Task: estimate the DFT-r2SCAN result for the neutral Ti vacancy (Vac_Ti) in TiVO3 in R3c (40-atom cell, from the pure elements).
Answer: defect formation energy 4.81 eV

Task: estimate the SevenNet-l3i5 (machine-learned potential) result for the neutral In self-interstitial (In_i) in ordered InAs0.8Sb0.2 in Cm (30-atom cell, from the pure elements).
Answer: defect formation energy 1.91 eV

Q: What does SCAN+rVV10 give for the neutral Ag vacancy (VAg) (next to 2 Ag, 6 In and 2 Sn) in Ag3In5Sn in Cm (27-atom cell, from the pure elements) (remark: doubtful: it includes the strain energy of another functional's geometry)?
A: The defect formation energy is -0.01 eV.

Q: What does BEEF-vdW give for a neutral Fe vacancy (site 2 of 3) in Fe5NiB6 in Amm2 (36-atom cell, from the pure elements) (remark: doubtful: it includes the strain energy of another functional's geometry)?
A: The defect formation energy is 1.60 eV.

Q: What does DFT-HSE06 give for the neutral Al vacancy (VAl) (next to 6 Al and 6 Cr) in TiCrAlC in P-6m2 (32-atom cell, from the pure elements) (remark: doubtful: it includes the strain energy of another functional's geometry)?
A: The defect formation energy is -2.93 eV.

Q: What does DFT-HSE06 give for the neutral Te vacancy (Vac_Te) (next to 1 Pt and 2 V) in a sheet of PtV2Te6 (27-atom cell, from the pure elements) (remark: doubtful: it includes the strain energy of another functional's geometry)?
A: The defect formation energy is 1.08 eV.

Q: What does PET-OMat-S (machine-learned potential) give for the neutral Pt vacancy (VPt) (8-fold site) in Ca2Pt3InGa4 in P-4m2 (30-atom cell, from the pure elements)?
A: The defect formation energy is 1.69 eV.

Q: What does DFT-r2SCAN give for the neutral Al self-interstitial (Al_i) in CePtAl4Ge2 in R-3m (32-atom cell, from the pure elements) (remark: doubtful: the cell isn't fully relaxed)?
A: The defect formation energy is 1.07 eV.